According to PW91, Ru4Rh2CoNiAl8 (Cmmm) (remark: doubtful: it includes the strain energy of another functional's geometry) has a ΔH_mix relative to Ru₂RhNiAl₄ (Cmmm) and Ru₂RhCoAl₄ (Cmmm) of 0.911 meV per atom.